First-principles data

Formula; Space group; Case; Method; Remark; Volume [A^3/atom]
Ti2 W1; I4/mmm; -3% biaxial strain in the (001) plane; r²SCAN+SOC; -; 16
Al4 As1 Sb3; R-3m; at 3 GPa; PET-MAD-S 1.6 (machine-learned potential); -; 21
F6 Sc1 Y1; Fm-3m; -; DFT-LDA; -; 17
MgNiP; P4/nmm; -; optB86b-vdW; -; 14
Fr2 K6 Se1 Te3; Fmm2; -; DFT (PBEsol); -; 46
Al1 In1 O3; R3m; -1.2% biaxial strain in the (11-20) plane; SevenNet-0+D3(BJ) (machine-learned potential); -; 11
CdI2-type NiO2; -; -; rVV10; doubtful: it relaxed to a cell whose proportions differ from the given one's by over 8%; 10
Nb1 Pd2 Ta1; P4/mmm; -; rMS-RPBEl; -; 16